Computed values

| compound | system | method | remark | adsorption energy penalty vs. the clean surface (positive = weaker binding) [eV] |
|---|---|---|---|---|
| N2H4 on the Ru(10-15) surface at a 2,4-dimethylpentadienyl precoverage of 1.2 nm⁻² | 1.69 nm² cell, dmpd: 2,4-dimethylpentadienyl | rev-vdW-DF2 | this method missed its lab check on clean surfaces; the clean surface's cell may differ in width | 0.40 |
| OH on EtCp-precovered Rh(211) (1.7 EtCp/nm²) | 1.78 nm² cell | optB88-vdW//rev-vdW-DF2 | the same calculation in rev-vdW-DF2 missed its lab check on clean surfaces; the clean surface's cell may differ in width | 0.00 |